| Crystal | Space group | Case | Functional | Formation enthalpy [eV] |
|---|---|---|---|---|
| Al3Ga3P5Sb | P3m1 | neutral P-site vacancy (V_P) (site 1 of 5), relative to the pure elements, supercell of 36 atoms | DFT-PBEsol | 3.7 |